Simulation summary

| Formula | Space group | Case | Functional | Remark | Density of states N(E) averaged over approximately EF ± 0.4 eV [states/eV per atom] |
|---|---|---|---|---|---|
| YScSe2 | R-3m | - | AM05 | - | 0.572 |
| Ta₂W₃C₅ | Amm2 | neutral Vac_W (site 2 of 2), supercell size: 30 atoms | BLYP | - | 0.439 |
| Nb₂W₂S₅Se₃ | Cm | neutral Vac_S (site 5 of 5), supercell size: 24 atoms | rVV10 | doubtful: the average over energy may be far from the value at the Fermi level itself, and can even change the other way | 0.253 |
| Ga₃BN₂As₂ | Cm | - | r²SCAN | - | 0.050 |
| Zr₂TiMoC₄ | R3m | Ge_C (next to 3 Mo and 3 Zr), 1-in-16 replacement | HSE06 | doubtful: the cell, or its vacuum, may be too small for this result | 0.150 |
| IrSn | P-3m1 | Al substituting for Sn, 1 in 18 | HSE06 | - | 0.294 |
| Ca2Au3Zn6 | P31m | neutral Zn-on-Au antisite, 33-atom cell | HSE06 | - | 0.345 |
| TaTi₃C₄ | Pm3̄m | - | r²SCAN | - | 0.238 |